With DFT (PBEsol), we obtain for ordered Sn0.5Si0.5C [P-4m2] a volume of 12.9 A^3/atom. Calculations on BiSb3Te6 [R3m] (+0.5% strain applied along the [1-100] axis) with PBE+D3(BJ) yield a volume of 32.1 A^3/atom.